fluorinated (-111) facet of m-HfO2 carrying 18.3 F per square nanometre, ligand transfer F* + SnCl2 → Cl* + SnFCl, which hands Cl to a top Hf atom (originally bonded to 5 F and 3 O), lateral cell area of 1.31 nm² by r²SCAN+rVV10 (remark: not checked against measurements; the starting site has a lower form; the surface is metastable, as it has a lower form) → reactant adsorption energy before reaction (negative means binding) -1.15 eV, ΔE_rxn (separated reactants → separated products, lowest-energy surface configuration found) 0.67 eV
RuAl in Pm-3m, Si-O pair (Si on Al's site and interstitial O), CsCl type structure, 108-site supercell, 3.36 Å apart, sharing no host neighbours, O beside 2 Al by PBEsol on rescaled r²SCAN geometries (remark: not checked against measurements) → binding energy (positive for attraction) -0.069 eV
Si4O5N2 film on the Si(001) substrate, added O atom (bonded to 2 Si at 1.59 to 1.65 Å with an angle of 120°; 0.5 Å into the Si from the interface) at interstitial O (charge 0; 0.5 Å into the Si from the interface) in a stack by PBEsol ΔSCF on HSE06 geometries (remark: atoms' shifts narrowly missed their lab check; one small model of the interface; includes this model's interface dipole) → ΔBE(O 1s) vs. the interior mean of defect-free amorphous Si4O5N2 -0.82 eV, initial-state component of the O 1s binding-energy shift, referenced to the average peak position inside the pristine a-Si4O5N2 -0.16 eV, core-hole relaxation contribution to the O 1s chemical shift vs. the defect-free a-Si4O5N2 interior average -0.66 eV
3C-SiC, pair made of the hydrogen interstitial and the hydrogen interstitial (H_i–H_i), 3C polytype, charge 0, Cs symmetry, local vibrational mode: the highest of 5, mainly a stretch of C-H by HSE06 at r²SCAN's lattice (remark: rough, as the stretch pulls hard on its neighbours) → mode frequency (harmonic) 3286 cm^-1
Hf(HN(CH3)2)CpN adsorbed on Hf/N-terminated HfN(100) by rev-vdW-DF2 (remark: this method missed its lab check) → formation energy relative to Hf(s), CH4(g), NH3(g) and H2(g) 4.92 eV
OH⁻-induced splitting of GeH2(SiH3)-SiH3 (SiGe model cluster) at its Ge–Si bond under aqueous conditions, no further explicit waters, etchant at 1 mol/L, direct path with no adduct by ωB97M-V/SMD//B3LYP-D4 (remark: this method missed its lab check; with so few waters the separated reactants lie too high, so the etchant seems too reactive) → electronic energy change on forming the reactant complex from the isolated reactants -8.0 kJ/mol, electronic energy of the post-cleavage intermediate (new group on the central atom) minus the sum of the electronic energies of the isolated reactants 22.1 kJ/mol, ΔE_elec of the H-transfer transition state TS2 vs. separated reactants 59.5 kJ/mol, relative electronic energy of the product complex (separated reactants set to zero) -9.0 kJ/mol
α-cristobalite SiO2(101) slab with 4.9 single Si–OH groups per square nanometer of surface, reaction O-H* + BF3 → O-BF2* + HF (first ligand exchange), periodic cell with a 1.63 nm² cross section by transition-state theory on HSE06-D3(BJ)//r²SCAN+rVV10 with a CCSD(T) cluster correction (remark: r2SCAN+rVV10 missed its lab check on barriers) → log10 surface reaction rate constant (s⁻¹, from the adsorbed state, 300 °C) 5.8, log10 surface reaction rate constant (s⁻¹, from the adsorbed state, 400 °C) 6.7
N dangling bond (backed by two Si) near the interface of Si3N4 on GaN(1-100), a-Si3N4 side of interface 1, d = 1.5 Å by TASK (remark: one site in one model; shallow levels aren't counted) → stable charge state at the VBM of GaN 1 e, charge state with the lowest formation energy for EF at the CBM of GaN -1 e
As vacancy with extra O near the Ga-terminated GaAs(001)/Al2O3 interface, 1.7 Å below interface 1 on the GaAs side, top Al2O3/cation-terminated GaAs(001) interface by HSE06 (remark: one site in one model; includes a wider rearrangement of the stack; not checked against measurements) → binding energy of O relative to a free O atom (positive if bound), charge state -1 before and after binding 5.61 eV
hydroxylated hexagonal La2O3(0001), with 10.0 OH per nm², reaction OH* + HCOOH → O2CH* + H2O (surface group's replacement), 1.20 nm² cell by RPBE//r²SCAN+rVV10 (remark: not checked against measurements; no saddle was found; the product isn't quite the equation's) → overall energy barrier including desorption (largest rise from any state to a later one) 0.09 eV
S diffusion along the coherent interface of Cu(111) with two sheets of h-BN, matched at 1:1 surface cells, rotated by 0°, BN strained by 0.7% and 0.7% by rev-vdW-DF2 (remark: the same calculation in r2SCAN missed its lab check; an idealized interface) → activation energy for migration of the S–vacancy pair on Cu sites along [-101] 0.48 eV, activation energy for migration of the S–vacancy pair on Cu sites along [1-21] 0.48 eV, energy barrier for S interstitial or interstitialcy migration along [-101] 0.08 eV, energy barrier for S interstitial or interstitialcy migration along [1-21] 0.08 eV
bare W(110) surface, Hf atom (bonded to 4 N) of intact adsorbed Hf(NEtMe)4, surface concentration Γ = 0.67 nm⁻² by RPBE ΔSCF on r²SCAN+rVV10 geometries (remark: its lab check passed, but had no case like this; its calibration, in a metal, may not carry over; less sure for a transition metal in a compound) → Hf 4f7/2 core-level binding energy relative to EF (calibrated against one experimental peak) 15.07 eV
amorphous In-Ga-O with In:Ga = 1:2, O atom (bonded to 1 In and 2 Ga at 1.86 to 2.20 Å), pristine, quenched model 8 by LAK on r²SCAN geometries (remark: such values missed their lab check; a learned potential made the glass) → NQCC C_Q for ¹⁷O 2.65 MHz
Y2O3 in the amorphous state, reaction Y-O + HCl → Y-Cl + H-O of one molecule with one Y-O bond, representative Y–O bond of 2.16 Å, attacked Y 5-coordinated by O, leaving O bonded to 4 Y at 103°, 116° and 137° to the bond, product state by r²SCAN+rVV10 (remark: a learned potential made the glass; other bonds change too; the molecule falls apart with no barrier; the attacked bond doesn't fully break) → attacked-Y Bader charge 2.14 e, Bader effective charge of the departing O atom -1.38 e, atoms-in-molecules (AIM) net charge of the molecule's chlorine -0.79 e, QTAIM charge of the transferred H atom 0.56 e
GaAs, pair made of a vacancy on the arsenic sublattice and a substitutional beryllium impurity at the gallium site (VAs–BeGa), charge 0, atom: Be with 3 As at 2.21 Å, part of the defect by PBEsol ΔSCF on r²SCAN geometries (remark: such values missed their lab check, which had only other elements; one k-point can split like atoms by about 0.3 eV; less sure, as charge may have moved towards the hole) → Be 1s BE shift referenced to the beryllium-on-gallium defect with charge -1 0.68 eV
gaseous toluene by binary-encounter-Bethe (BEB) theory on G0W0 levels//ωB97X-D3(BJ) (remark: not checked against measurements) → Maxwellian-averaged ionization rate coefficient at an electron temperature of 2 eV 5.7e-16 m³/s, Maxwellian-averaged ionization rate coefficient at an electron temperature of 3 eV 4.1e-15 m³/s, Maxwellian-averaged ionization rate coefficient at an electron temperature of 5 eV 2.5e-14 m³/s, Maxwellian-averaged ionization rate coefficient at an electron temperature of 10 eV 1.2e-13 m³/s
underdense amorphous InGaZnO4 of density 5.53 g/cm³, O atom (bonded to 2 In and 1 Ga; to 2 In, 1 Ga and 1 Zn without the defect; 2.20 Å from the defect) at interstitial H (charge +1; as a hydroxyl; nearest metals Zn at 2.4 Å, Ga at 2.7 Å, Zn at 2.8 Å, Ga at 2.8 Å and Zn at 2.9 Å) by r2SCAN (remark: not checked against measurements; a learned potential made the glass; without the cell's charged background, about 0.2 eV higher per unit of positive charge; with the core hole its sign may differ) → initial-state ΔBE(O 1s) vs. the O mean in the defect-free film -0.19 eV, O 1s binding energy shift in the initial-state approximation, relative to the same atom without the defect 0.04 eV
cubic BAs, substitutional tin impurity at the boron site (SnB), most stable configuration of each charge state by HSE06 (remark: a charge isn't stable at this strain; not checked against measurements) → thermodynamic transition level ε(+1/0) relative to the valence band maximum at a hydrostatic volumetric strain of -1.5% 1.842 eV, thermodynamic transition level ε(+1/0) relative to the valence band maximum at a hydrostatic volumetric strain of +1.5% 1.867 eV, defect level E(+1/0) − Ev, (001) biaxial strain of -2% 1.663 eV, defect level E(+1/0) − Ev, (001) biaxial strain of +2% 1.593 eV, defect level E(+1/0) − Ev, uniaxially stressed along [110] to -1% strain 1.764 eV, defect level E(+1/0) − Ev, uniaxially stressed along [110] to +1% strain 1.777 eV
bare, unpassivated (10-10) AlN, surface N atom (bonded to 3 Al, and to Cl of the adsorbate; level with the adsorbate-free surface's top heavy atom) beside reacted Cl2 (split into Cl (on Al) and Cl (on N)), surface concentration Γ = 1.08 nm⁻² by r²SCAN on r²SCAN+rVV10 geometries (remark: other products may be lower; less sure, as electrons probably drifted into a level that the hole pulls down) → N Bader charge (core-hole state, incl. hole charge) -1.26 e
In2O3 in the amorphous state, O atom (bonded to 3 In; 3.83 Å from the defect) at interstitial H (charge -1; as H on metal; nearest metals In at 1.9 Å, In at 2.0 Å, In at 2.9 Å, In at 3.3 Å and In at 3.4 Å) by LAK on r²SCAN geometries (remark: such values missed their lab check; a learned potential made the glass; the structure isn't a minimum in HSE06; usually not the lowest form at this charge) → NQCC C_Q for ¹⁷O 3.21 MHz
O vacancy near the interface of amorphous Al2O3 on monolayer WSe2, 1.7 Å into the amorphous Al2O3 from interface 1, total charge +2, reaction: H in the O vacancy + H on a nearby anion → the vacancy + H2 by HISS (remark: one path at one site in one model; may include a change elsewhere in the stack; a higher saddle may be missing; more than one step, with one saddle converged; the reactants have a lower arrangement; not checked against measurements) → forward activation energy 1.14 eV
Si3Ge (P-4m2) with As on 1.04% of the Si sites (3.8×10²⁰ cm⁻³), ordered alloy, periodic array of neutral dopants, site beside 2 Si and 2 Ge, at the undoped r2SCAN lattice, site symmetry mm2 by r2SCAN (remark: the same calculation in HSE06 missed its lab check; another form is close in energy, and other methods may prefer it) → Δm*_opt/m*_opt due to SOC (rigid-band undoped host, same electron count) 0.0 %
3C-SiC (F-43m) with Pb on 1.56% of the C sites (7.6×10²⁰ cm⁻³), periodic array of neutral dopants, at the undoped r2SCAN lattice, no spin-orbit coupling by HSE06 on r²SCAN geometries (remark: not checked against measurements) → calculated mean energy of the lowest Pb p level in the gap (above the valence band edge) 0.73 eV, calculated bottom of the lowest Pb p level in the gap (above the valence band edge) 0.72 eV, calculated top of the lowest Pb p level in the gap (above the valence band edge) 0.74 eV, filling of the lowest Pb p level in the gap 100 %, share on Pb of the lowest Pb p level in the gap 35 %
H interstitial in an amorphous In-Hf mixed oxide (In:Hf = 5:1 by moles of metal), site average, EF at the conduction-band edge, referenced to ½H2 by HSE06 (remark: a learned potential made the glass; not checked against measurements; some of its traps are shallow in r2SCAN, and may ionise in a larger cell) → formation energy in charge state -1 0.65 eV
regular N atom (as a self-trapping site) near the interface of SiO2 on Si3N4, 3.1 Å deep in the a-Si3N4 layer measured from interface 1, bonded to 3 Si by HISS (remark: one site in one model; the same calculation in HSE06 missed its lab check) → Et − Ev (0/-1), a-Si3N4 3.91 eV
adsorbed Ta monomer at a type-B step (triangular microfacet) on Pt(111) by PBEsol (remark: the same calculation in r2SCAN+rVV10 missed its lab check on metal adatoms; one such structure, met by chance) → adsorption energy of the atom from vacuum, after it has incorporated into or reconstructed the surface -10.719 eV
Al2O3 on In0.5Ga0.5As(001) with As termination, As atom (bonded to 1 Al at 2.47 Å, 1 Ga at 2.53 Å, 1 As at 2.54 Å and 1 In at 2.73 Å; 2.5 Å from the defect's centre; 1.3 Å into the In0.5Ga0.5As from the interface) at an As dangling bond (backed by one Al, one Ga and one In) (charge +1; 1.1 Å into the In0.5Ga0.5As from the interface) in a stack by HSE06 ΔSCF (remark: atoms' shifts narrowly missed their lab check; one small model of the interface; the alloy is an ordered stand-in) → As 3d core-level shift relative to the mean binding energy inside defect-free In0.5Ga0.5As 0.97 eV
amorphous InGaZnO_x (In/Ga/Zn molar ratio 2/1/3), O atom (bonded to 1 In and 2 Zn; 3.26 Å from the defect) at an O vacancy holding one H (charge +1; as H on metal; the missing O was bonded to 1 Ga and 2 Zn; nearest metals Ga at 1.8 Å, Zn at 1.9 Å, Zn at 2.1 Å, Zn at 2.9 Å and Ga at 3.3 Å) by HSE06 on r²SCAN geometries (remark: such values missed their lab check; a learned potential made the glass) → NQCC C_Q for ¹⁷O 5.87 MHz
fluorinated monoclinic ZrO2(-111), with 18.0 F per nm², reaction Zr(PEt3)2* + 4 F* → Zr vacancy + ZrF4(PEt3)2(g) at a top Zr atom (originally bonded to 6 F; already out on the surface, 6.4 Å from its lattice site), in a rebuilt form of the surface, 1.33 nm² cell by RPBE//r²SCAN+rVV10 (remark: not checked against measurements; crowded by its periodic images; the surface has many rebuilt forms, and lower ones may exist; the surface is metastable, as it has a lower form) → etch product desorption energy 0.69 eV
aqueous Ge(OH)3-OGe(OH)3 + F⁻ reaction (Ge–O cleavage, GeO2 cluster model), +1 explicit H2O, [etchant] = 1 M, associative route by ωB97M-V/SMD//B3LYP-D4 (remark: this method missed its lab check; with so few waters the separated reactants lie too high, so the etchant seems too reactive) → electronic energy change on forming the reactant complex from the isolated reactants -96.5 kJ/mol, TS1 electronic energy relative to the free reactants (Ge-F bond forms) -87.6 kJ/mol, electronic energy of the intermediate (IM, adduct) relative to the separated-reactant asymptote -107.3 kJ/mol, TS2 electronic energy (Ge-O bond breaks, vs. free reactants) -42.5 kJ/mol, relative electronic energy of the product complex (separated reactants set to zero) -104.1 kJ/mol
HCOOH* dissociation to COOH* + H* on O/Ru(0001) with 9.8 O atoms/nm², simulation cell of 1.02 nm² in the surface plane by optB88-vdW//rev-vdW-DF2 (remark: not checked against measurements) → energy of reaction with all species adsorbed separately 0.29 eV
tetragonal GeO2, pair made of a substitutional nitrogen impurity at the oxygen site and a substitutional nitrogen impurity at the oxygen site (NO–NO), q = +1, S = 1/2, approximately C1 symmetry by HSE06 (remark: this charge is never the stable one) → total spin-up minus spin-down population of the Ge atoms 0.04 electrons, total spin-up minus spin-down population of the N atoms 0.81 electrons, total spin-up minus spin-down population of the O atoms 0.15 electrons